Computed values

Calculations on Na2ScO6Br [R-3] with SOGGA (remark: doubtful) yield an orientationally averaged electronic relative permittivity εr,∞ of 5.312 and a polarization-averaged long-wavelength refractive index of 2.305.

Calculations on CdMg2Te3 [Cc] with r2SCAN yield an orientationally averaged electronic relative permittivity εr,∞ of 5.641 and a polarization-averaged long-wavelength refractive index of 2.375.

Calculations on half-Heusler CoNbGe with LDA yield an orientationally averaged electronic relative permittivity εr,∞ of 22.22, a polarization-averaged long-wavelength refractive index of 4.714 and an optical anisotropy Δn (ne − no) of 0.000.

Calculations on MgZnCuInS4 [I-4] (+6.75% shear strain between [001] and [110]) with PBEsol (remark: doubtful) yield an orientationally averaged electronic relative permittivity εr,∞ of 7.104 and a polarization-averaged long-wavelength refractive index of 2.665.

Calculations on FrGaO2 [I-42d] (-3.6% biaxial strain in the (001) plane) with SG4 yield an orientationally averaged electronic relative permittivity εr,∞ of 3.844, a polarization-averaged long-wavelength refractive index of 1.960 and an optical anisotropy Δn (ne − no) of 0.002.

Calculations on Ag3Na3Sb2 [#166] with r2SCAN (remark: doubtful) yield an orientationally averaged electronic relative permittivity εr,∞ of 13.15 and a polarization-averaged long-wavelength refractive index of 3.626.

With PBEsol, we obtain for NbAlMg2O6 [#225] an orientationally averaged electronic relative permittivity εr,∞ of 4.725, an onset energy of strong light absorption (abs. coeff. 10/μm) of 3.531 eV, a 589 nm reflectivity of 17.31 %, an optical constant n at 589 nm of 2.425, a k (589 nm) of 0.001 and an optical constant n at 193 nm of 1.461.

With r2SCAN+D3(BJ)-ATM, we obtain for ordered Sc0.4In0.4Al0.2N [#160] (at 4 GPa) an orientationally averaged electronic relative permittivity εr,∞ of 7.548, a polarization-averaged long-wavelength refractive index of 2.747 and an optical anisotropy Δn (ne − no) of -0.030.

Calculations on Zr2SiGeO8 [I-4m2] (+2% biaxial strain in the (110) plane) with r2SCAN+D3(BJ)-ATM yield an orientationally averaged electronic relative permittivity εr,∞ of 4.053 and a polarization-averaged long-wavelength refractive index of 2.013.

Calculations on ZrRb2ClI3Br2 [#8] (uniaxially strained by +3% along [001], zero transverse strain) with r2SCAN+D3(BJ) yield an orientationally averaged electronic relative permittivity εr,∞ of 3.355 and a polarization-averaged long-wavelength refractive index of 1.832.

With r2SCAN, we obtain for Sc2SrS2Se2 [#66] an orientationally averaged electronic relative permittivity εr,∞ of 5.257 and a polarization-averaged long-wavelength refractive index of 2.293.

With LDA, we obtain for ZnPbF6 [R-3] (remark: doubtful) an orientationally averaged electronic relative permittivity εr,∞ of 4.017 and a polarization-averaged long-wavelength refractive index of 2.004.

With r2SCAN, we obtain for MgAlInS4 [P222] an orientationally averaged electronic relative permittivity εr,∞ of 4.575 and a polarization-averaged long-wavelength refractive index of 2.139.

With LDA, we obtain for Cs2SbOCl5 [I4mm] (remark: doubtful) an orientationally averaged electronic relative permittivity εr,∞ of 3.011 and a polarization-averaged long-wavelength refractive index of 1.735.

Calculations on CaTlInBr3Cl [Cm] with r2SCAN yield an orientationally averaged electronic relative permittivity εr,∞ of 3.691 and a polarization-averaged long-wavelength refractive index of 1.921.

With r2SCAN, we obtain for PbCs2Br3I [#107] an orientationally averaged electronic relative permittivity εr,∞ of 3.432 and a polarization-averaged long-wavelength refractive index of 1.853.